{"compound": "monoclinic CdSeTe2Zn2", "space_group": "P2", "method": "DFT-HSE06", "calculated energy band gap [eV]": 1.00}
{"compound": "tetragonal AsCa2Cs2Sb", "space_group": "P4mm", "method": "r²SCAN+SOC", "calculated energy band gap [eV]": 1.93}
{"compound": "trigonal CN4Nb4Ta", "space_group": "P3m1", "method": "DFT-HSE06", "calculated energy band gap [eV]": 0.00}
{"compound": "orthorhombic AgAuIn2", "space_group": "Amm2", "system": "at the lattice parameters of AgZnIn2", "method": "DFT-HSE06", "calculated energy band gap [eV]": 0.00}